| Compound | Case | Method | Remark | Result |
|---|---|---|---|---|
| N_O substitutional defect near the Al₂O₃/Al₀.₂₅Ga₀.₇₅N(0001) interface | a-Al₂O₃/Al₀.₂₅Ga₀.₇₅N(0001̄) N-face, interface 2, 1.7 Å into the a-Al₂O₃, site bonded to 3 Al | r2SCAN meta-GGA | one site in one model; the glass itself may hold the carrier; includes a wider rearrangement of the stack; not converged with the cell's size; the same calculation in HSE06 missed its lab check | energy of the +2/0 transition level relative to the valence-band edge of Al₀.₂₅Ga₀.₇₅N 0.11 eV |
| N dangling-bond site backed by two Si with F added, close to the Si₃N₄/polar-Al₀.₂₅Ga₀.₇₅N interfaces | interface 2 between Al₀.₂₅Ga₀.₇₅N (N face, (0001̄)) and amorphous Si₃N₄, 4.6 Å into the Si₃N₄ | TASK | one site in one model; a lower structure may be missing; the passivant doesn't stay bonded at the defect; the defect moves or rebonds away from this site; a nearby site is lower; a lower state of another sort isn't counted; the same calculation in HSE06 missed its lab check | energy of the 0/-1 transition level relative to the valence-band edge of Al₀.₂₅Ga₀.₇₅N 1.34 eV |